First-principles data

Compound & Space group & Functional & Result \\
\hline
Au1 Sn4 & I4_1/a & r2SCAN meta-GGA & interband ε2 (3 eV) 12; interband ε2 (5 eV) 3.1 \\
Al5 La2 Pt3 & Ibam & r2SCAN meta-GGA & interband ε2 (0.5 eV) 72; interband ε2 (0.75 eV) 56; interband ε2 (1 eV) 35; interband ε2 (1.25 eV) 28; interband ε2 (1.5 eV) 21; interband ε2 (2 eV) 14 \\
RhP2 & Pnnm & r2SCAN meta-GGA & interband ε2 (0.5 eV) 0.84; interband ε2 (0.75 eV) 0.93; interband ε2 (1 eV) 2.4; interband ε2 (1.25 eV) 4.3; interband ε2 (1.5 eV) 6.8; interband ε2 (2 eV) 12 \\
Al3 Mn1 Pd4 & R-3m & r2SCAN meta-GGA & interband ε2 (0.5 eV) 57; interband ε2 (0.75 eV) 25; interband ε2 (1 eV) 14; interband ε2 (1.25 eV) 7.5; interband ε2 (1.5 eV) 5.4; interband ε2 (2 eV) 7.1 \\